## BaSrNi2O4 (space group C2/m)
r2SCAN results
density: 5.53 g/cm³
energy above competing phases: 259 meV/atom
cohesive energy: 4.88 eV/atom

## NbBr4 (space group C2/m)
r²SCAN+rVV10 results
magnetic moment: 0.00 μB per atom